Calculated properties

According to DLPNO-CCSD(T)/CBS//B3LYP-D4 plus ωB97M-V/SMD solvation, the aqueous cleavage of the Si-N bond of SiF3-NHSiH3 (a cluster model of silicon nitride) by NH2OH (by its O) (3 further explicit waters, etchant at 1 mol/L, associative path) (remark: this method missed its lab check; another path, with a much lower barrier, may be taken instead; ωB97M-V's Si-N barriers are far below those from measured etch rates) has an effective activation Gibbs energy at 25 °C (maximum rise above the lowest preceding minimum, reactants included) of 39.2 kJ mol⁻¹ and a log10 of the pseudo-first-order Eyring rate constant per bond in s⁻¹ at 25 °C and 1 mol/L etchant of 5.9.
At the LAK on r²SCAN geometries level, an O atom (bonded to 2 In and 2 Zn at 1.95 to 2.13 Å) in amorphous 3:1:1 indium-gallium-zinc oxide (defect-free, quenched sample 1) (remark: such values missed their lab check; a learned potential made the glass; the sign means little, as η is near 1) shows a ¹⁷O C_Q of 2.89 MHz.
According to r²SCAN-D4//ωB97X-D3(BJ), gaseous BN (name: boron mononitride) (remark: not checked against measurements) has a first vertical ionization energy of 11.61 eV, a VEA of 2.91 eV and an anion VDE of 3.03 eV.
According to DFT-r2SCAN, N on O's site next to interstitial F in alpha-quartz SiO2 (space group P3221) (charge 0) (remark: such values missed their lab check; the frozen core may make Si's shifts 10 to 20% too large) has a Si 2p E<sub>B</sub>(defective) − E<sub>B</sub>(pristine) in the initial-state picture for an atom 2.0 Å from the defect centre of -0.10 eV, a Si 2p E<sub>B</sub>(defective) − E<sub>B</sub>(pristine) in the initial-state picture for an atom 2.1 Å from the defect centre of -0.11 eV, a Si 2p E<sub>B</sub>(defective) − E<sub>B</sub>(pristine) in the initial-state picture for an atom 3.2 Å from the defect centre of 0.01 eV and a Si 2p E<sub>B</sub>(defective) − E<sub>B</sub>(pristine) in the initial-state picture for an atom 3.7 Å from the defect centre of -0.03 eV.
At the B2GP-PLYP-D3(BJ)//ωB97X-D3(BJ) level, the unimolecular decomposition of MoCl<sub>3</sub>(g) to MoCl<sub>2</sub>(g) and Cl(g) (remark: not checked against measurements) shows a bond dissociation energy at 0 K of 3.99 eV.
At the PBEsol at r²SCAN's lattice level, a vacancy–H defect pair (Vac<sub>Al</sub>–H<sub>i</sub>) in aluminum nitride (charge 0, Cs symmetry, local vibrational mode: the 3rd highest of 3, a bend or wag of H across its bond to N) (remark: the ground state's spin is unsure) shows a harmonic frequency of 919 cm-1.
At the r²SCAN + transition-state theory level, oxygen vacancy in amorphous In–Ga–Zn–O (In:Ga:Zn = 4:1:1) (mean over samples) (remark: a learned potential made the glass; not checked against measurements) shows a log10 D (cm²/s) at 100 °C, q = +2 of -18.6, a log10 D (cm²/s) at 200 °C, q = +2 of -15.0, a log10 D (cm²/s) at 300 °C, q = +2 of -12.6 and a log10 D (cm²/s) at 400 °C, q = +2 of -11.0.
At the ωB97M-V/SMD//B3LYP-D4 level, the breaking of the Ge-Si bond in a cluster model of SiGe, GeF<sub>3</sub>-SiH<sub>3</sub>, on reaction with HF in the aqueous phase (3 further explicit waters, etchant at 1 mol/L, associative path) (remark: this method missed its lab check; ωB97M-V's barriers for Ge and SiGe are far above those from measured etch rates) shows an effective activation Gibbs energy at 25 °C (maximum rise above the lowest preceding minimum, reactants included) of 180.7 kJ mol⁻¹, a log10 of the pseudo-first-order Eyring rate constant per bond in s⁻¹ at 25 °C and 1 mol/L etchant of -18.9 and a log k<sub>2</sub> (Eyring, per bond, k<sub>2</sub> in M⁻¹ s⁻¹, 25 °C, infinite dilution) of -18.9.
According to ωB97M-V//ωB97X-D3(BJ), the gas-phase ion-pair formation e⁻ + BFI2 → BFI⁺ + I⁻ + e⁻ (remark: not checked against measurements) has a thermochemical threshold at 0 K of 7.78 eV.
At the RPBE//rev-vdW-DF2 level, the reaction SiH3OCH(CH3)2* → SiH2OCH(CH3)2* + H* on Si-terminated C54-TiSi2(111) (remark: not checked against measurements) shows a reaction energy at infinite separation of the adsorbed species of -0.44 eV.
According to ωB97M-V//r²SCAN+rVV10, the reaction Si-H* + BuSH → Si-SBu* + H2 (BuSH = butanethiol) on β-Si<sub>3</sub>N<sub>4</sub>(0001) with Si-H and NH surface densities of 6.0 and 6.0 nm⁻² (1.50 nm² cell) (remark: not checked against measurements) has an adsorbed-product state energy with respect to the isolated reactants of -0.76 eV, an overall reaction energy, separated reactants to separated products of -0.69 eV and a product desorption energy of 0.08 eV.
At the a mean-field microkinetic model on optB88-vdW//rev-vdW-DF2 (worse than guessing on published processes) level, thermal ALD of Ru on Ru(10-15) from Ru(Me-amd)2(CO)2, then N2H4 (doses: 10 Pa for 2 s then 100 Pa for 10 s, with 5 s purges, Me-amd: N,N'-dimethylacetamidinate) (remark: this model missed its lab check; every site acts as a step edge in the model; the precursor already loosens a ligand as it lands; the model has no sink for the precursor's carbon, so any that stays limits growth; no sign that the precursor is stable; the window has gaps; near this end, growth that counts as self-limited may still rise with the dose) shows an upper temperature limit of the ALD window (scanned from 50 to 400 °C) of 400 °C.
According to ωB97X-D3(BJ), the gas-phase reaction of AlCl3 with (CH3)3CNH2 to form Al((CH3)3CNH)Cl2 by proton transfer and HCl elimination has a newly formed Al–N bond distance in product 1 of 1.75 Å, a Mayer bond order of the new Al-N bond in the first product of 1.30, a Hirshfeld stockholder charge on the first product's aluminum atom of 0.54 e, a r_H–Cl (new bond in product 2) of 1.28 Å and a MBO of the newly formed H–Cl bond in product 2 of 0.99.
At the rev-vdW-DF2//r²SCAN+rVV10 level, the ligand transfer F* + In(CH3)3 → CH3* + InF(CH3)2, which hands CH3 to a top Hf atom (originally bonded to 5 F and 1 O) on amorphous HfO<sub>2</sub> with 6.7×10¹⁴ F atoms/cm² (1.19 nm² cell) (remark: r2SCAN+rVV10 missed its lab check on barriers; a higher saddle may lie on the way; a lower path may exist; one patch of a glass that a learned potential made; the barrier may be largely the molecule's release from another site; the ligand ends on another atom; the surface is metastable, as it has a lower form) shows an overall barrier including desorption (largest rise from any state to a later one) of 2.04 eV.
According to B2GP-PLYP-D3(BJ)//ωB97X-D3(BJ), gaseous OsF6 (name: osmium hexafluoride) (remark: the singlet is spin-contaminated, so the true gap is probably about twice this) has an E(singlet) − E(triplet) of 0.32 eV.
At the r²SCAN+rVV10 level, NaCl-type Al<sub>0.75</sub>Sc<sub>0.25</sub>N with magnesium substituting for 18.8% of the cations and charge-balancing vacancies at 6.25% of the nitrogen positions (stress-free, one quasi-random Al27Sc12Mg9N45 cell) shows an average QTAIM atomic charge of Al of 2.51 e, an average QTAIM atomic charge of Sc of 1.88 e, an average QTAIM atomic charge of Mg of 1.69 e and an average QTAIM atomic charge of N of -2.35 e.
According to DFT-r2SCAN, an O atom (bonded to 1 Ga and 2 Zn; 3.90 Å from the defect) at an O vacancy holding two H (charge +2; as one H on metal and a hydroxyl; the missing O was bonded to 4 In; nearest metals In at 2.3 Å, In at 2.3 Å, In at 2.3 Å, In at 2.6 Å and Ga at 3.6 Å) in a-InGaZnO<sub>4</sub> at a low density of 5.53 g/cm³ (remark: such values missed their lab check; a learned potential made the glass) has a ¹⁷O C_Q of 5.38 MHz and a η (EFG) of 0.55.
At the ωB97M-V//r²SCAN+rVV10 level, NF<sub>3</sub> on the 2×1 Si(100) surface, each dimer half NH<sub>2</sub>- and half H-terminated, with the NH<sub>2</sub> ends all on one side of the row (coverage 0.85 per nm², reacted: split into N (on Si) and 3 × F (on Si), 3 F-N bonds opened) (remark: not checked against measurements; other products may be lower) shows a ΔE<sub>ads</sub>, reactive, from the gas phase (exothermic < 0) of -11.67 eV.
At the DFT-r2SCAN level, an adatom of aluminum on the Al-terminated (112) facet of the I4/mmm phase of Al<sub>4</sub>Ca (ideal cut, lowest-energy termination) (remark: not checked against measurements) shows an effective formation energy at 300 °C relative to the stoichiometric bulk crystal of 0.54 eV.
At the r²SCAN on r²SCAN+rVV10 geometries level, one H2O molecule in amorphous SiO<sub>2</sub> with one OH group per six Si atoms (Si<sub>36</sub>O<sub>75</sub>H<sub>6</sub> model) (at one cell's lowest site, centred 2.56 Å from the nearest atom of the undisturbed glass, closest contact O to H 1.72 Å) (remark: not checked against measurements; the glass is a bond-switching model) shows a solution energy (relative to the free gas, negative if bound) of -0.56 eV.
According to DFT-r2SCAN, Ce-substituted Pbca HfO<sub>2</sub> (antipolar orthorhombic), Ce/(all cations) = 6.25% (clamped to the polar phase's (001) plane at 0% biaxial strain, in its own lowest orientation, one quasi-random Hf30Ce2O64 cell) (remark: not checked against measurements) has a shortest pseudocubic lattice parameter of 5.040 Å, an intermediate axis length of the pseudocubic unit cell of 5.058 Å and a largest of the three pseudocubic cell lengths of 5.268 Å.
According to HSE06 on r²SCAN+rVV10 geometries, Zn/Hf co-doped rocksalt AlN with 12.5% Zn and 12.5% Hf on the cation sites (stress-free, one quasi-random Al36Zn6Hf6N48 cell) (remark: not checked against measurements) has a valence-band-edge shift from the wurtzite phase, referenced to the anions of 0.11 eV and a ΔE<sub>c</sub> relative to wurtzite (anion-aligned) of -0.06 eV.
According to DFT-PBEsol, polar orthorhombic (Pca21) Hf0.5Zr0.5O2 with Sn on 18.8% of the cation sites (stress-free, one quasi-random Hf13Zr13Sn6O64 cell, single domain, axis 1 the long one and 3 along the polarization as counted from fluorite) (remark: not checked against measurements; uncertain, as one strain is very soft) has a piezoelectric modulus d<sub>33</sub> of -5.2 pm/V, a piezoelectric modulus d<sub>31</sub> of -13.6 pm/V, a piezoelectric modulus d<sub>32</sub> of -0.9 pm/V, a piezoelectric modulus d<sub>15</sub> of -8.7 pm/V and a piezoelectric modulus d<sub>24</sub> of 4.3 pm/V.
According to harmonic transition-state theory on r²SCAN+rVV10//rev-vdW-DF2, the reaction Ta(CH3NCH2)(N(CH3)2)* → Ta(N(CH3)2)* + CH3NCH2* on Al-terminated Al3Ta(110) (remark: the same calculation in rev-vdW-DF2 missed its lab check on barriers; a much lower path may exist) has a log10(k<sub>1</sub>/s⁻¹), forward step, T = 200 °C of -8.1, a log10(k<sub>1</sub>/s⁻¹), forward step, T = 300 °C of -4.4, a log10(k<sub>1</sub>/s⁻¹), forward step, T = 400 °C of -1.7 and a base-10 logarithm of the per-site reverse rate constant in s⁻¹ at 300 °C and unit coverages of 7.3.
At the DFT-r2SCAN level, the 12 non-hydroxyl O atoms (those within 4 Å of the defect) at interstitial H (charge +1; as a hydroxyl; nearest metals In at 2.6 Å, In at 2.8 Å, Ga at 2.8 Å, In at 2.9 Å and Ga at 3.1 Å) in amorphous 2:1:1 indium-gallium-zinc oxide (remark: not checked against measurements; a learned potential made the glass; without the cell's charged background, about 0.2 eV higher per unit of positive charge) shows a mean initial-state chemical shift in O 1s binding energy with respect to the same sites in the defect-free host of 0.19 eV.
At the RPBE//rev-vdW-DF2 level, the reaction Rh(C2H4)2(Cp)* → Rh(C2H4)(Cp)* + C2H4* on Rh(111) precovered with 10.2 O per nm² (1.57 nm² cell) (remark: includes a transfer of charge that depends on the cell, and is probably overstated; the reactant is unbound in this method, so this means little) shows an activation energy (E<sub>a</sub>) relative to the adsorbed reactant state of 0.49 eV.
At the DFT-HSE06 level, interstitial F in zinc-blende SiGe (space group F-43m) (an ordered alloy, charge 0, spin 1/2, about Cs symmetry, nucleus: F with 1 Si at 1.64 Å, part of the defect, 2.2 Å from the atom with the most spin) (remark: this charge is never the stable one) shows a spin density integrated over the atom's Voronoi cell of 0.039 electrons, a PAW-sphere s spin population of the atom of 0.005 electrons and a PAW-sphere p spin population of the atom of 0.007 electrons.
According to ωB97M-V//ωB97X-D3(BJ), gaseous MoCl(OH) (name: chloro(hydroxo)molybdenum) has a cation relaxation energy (E<sub>relaxed</sub> − E<sub>neutral</sub> geometry) of -0.40 eV and an energy of the relaxed anion relative to the anion at the neutral geometry of -0.39 eV.
At the PBEsol ΔSCF on r²SCAN+rVV10 geometries level, a surface Zn atom (bonded to 3 O, and to N of the adsorbate; 0.1 Å below the adsorbate-free surface's top heavy atom; one of 2 alike) beside the adsorbed product of the step Hf(NEtMe)4 → Hf(NEtMe)3* + NEtMe* on bare w-ZnO(10-10) (coverage 0.75 per nm²) (remark: its lab check passed, but had no case like this; its calibration, in a metal, may not carry over; the product may have lower forms) shows a binding energy E<sub>b</sub> of the zinc 2p3/2 level with respect to the vacuum level of the surface without adsorbates (calibrated to one measured line) of 1026.36 eV.
According to vdW-DF2, acetylacetone (enol) adsorbed on bare cubic TaN(100), distorted (coverage 0.65 per nm², intact) (remark: the thin slab distorts; the surface is metastable, as it has a lower form; at best metastable, as a reacted form is lower in r2SCAN+rVV10) has a shortest interfacial O-Ta bond, adsorbate O to substrate Ta of 2.07 Å.
At the r²SCAN+rVV10 level, a substrate-free ZrO<sub>2</sub> film 6 cation layers thick, cut parallel to the (001) plane of the monoclinic P21/c crystal (with 1 × (3 O replaced by 2 N) on each face per 27 Å² cell) (remark: not checked against measurements) shows an average Bader charge per cation in cation layer 1 from each surface, both sides averaged of 2.48 e, an average Bader charge per cation in cation layer 2 from each surface, both sides averaged of 2.58 e and an average Bader charge per cation in cation layer 3 from each surface, both sides averaged of 2.68 e.
According to scalar-relativistic r²SCAN, the hydrogen–calcium neutral-atom pair in isolation (lowest electronic state found, classical scattering by the repulsive part of the potential, by centre-of-mass energy) (remark: not checked against measurements) has a transport cross section at 100 eV of 0.831 Å², a transport cross section at 300 eV of 0.351 Å², a transport cross section at 1000 eV of 0.102 Å² and a transport cross section at 3000 eV of 0.0267 Å².